First-principles data

According to ωB97M-V//ωB97X-D3(BJ), the entrance-channel complex of the gas-phase IrCl(CO)3 + HCOOH → Ir(HCOO)(CO)3 + HCl protolysis (multiplicity = 1) (remark: not checked against measurements) has a H(298 K) − ΣH(free reactants, 298 K) of -33.5 kJ/mol.
According to ωB97M-V//ωB97X-D3(BJ), the reactant complex of the gas-phase abstraction Pt(CH3)2(cod) + OH → Pt(cyclo[CH2CH2CHCHCH2CHCHCH])(CH3)2 + H2O (doublet; cod: 1,5-cyclooctadiene) (remark: not checked against measurements) has a H(298 K) − ΣH(free reactants, 298 K) of -83.0 kJ/mol.
According to r2SCAN-D4//ωB97X-D3(BJ), the reactant complex of the gas-phase reaction Hf(CH3O)(MeCp)2(CH3) + Si(OH)(NH2)3 → Hf(OSi(NH2)3)(CH3O)(MeCp)2 + CH4 (singlet; second reactant: a molecular model of a silanol on nitride; surface modeled: silicon nitride) (remark: not checked against measurements) has a H(298 K) − ΣH(free reactants, 298 K) of -39.4 kJ/mol.
According to PBE0-D3(BJ)//ωB97X-D3(BJ), the complex formed between Si(CH3)3(OCH3) and Si(NH2)(OSiH3)3 in the gas phase before they react to yield Si(CH3)3(NH2) and Si(OCH3)(OSiH3)3 (singlet; second reactant: a molecular model of an amino group on oxide; surface modeled: silicon oxynitride) (remark: not checked against measurements) has a H(298 K) − ΣH(free reactants, 298 K) of -31.0 kJ/mol.
At the PBE0-D3(BJ)//ωB97X-D3(BJ) level, the reactant complex of the gas-phase reaction HfCp2Cl2 + Si(NH2)3 → HfCp2Cl + SiCl(NH2)3 (doublet; second reactant: a molecular model of a K centre, which is a threefold Si with an unpaired electron; surface modeled: silicon nitride) (remark: not checked against measurements; strong spin-orbit coupling is left out) shows a H(298 K) − ΣH(free reactants, 298 K) of -27.6 kJ/mol.
According to r2SCAN-D4//ωB97X-D3(BJ), an intermediate in the gas-phase ligand metathesis Nb(CH3)3Cl2 + BH3 → NbH(CH3)3Cl + BH2Cl (total spin 0, having both the existing and the new bonds) (remark: not checked against measurements) has a H(298 K) − ΣH(free reactants, 298 K) of -87.9 kJ/mol.
At the PW6B95-D3(BJ)//ωB97X-D3(BJ) level, the reactant complex of the gas-phase reaction MoO2Br2 + Si(OH)(OSiH3)3 → MoO2(OSi(OSiH3)3)Br + HBr (singlet; second reactant: a molecular model of a lone silanol; surface modeled: silica) (remark: not checked against measurements) shows a H(298 K) − ΣH(free reactants, 298 K) of -52.7 kJ/mol.
According to PW6B95-D3(BJ)//ωB97X-D3(BJ), the complex of NbH(CH3O)4 with AlH2(CH3O) formed when Nb(CH3O)5 and AlH3 exchange ligands in the gas phase (multiplicity = 1) (remark: not checked against measurements) has a H(298 K) − ΣH(free reactants, 298 K) of -195.8 kJ/mol.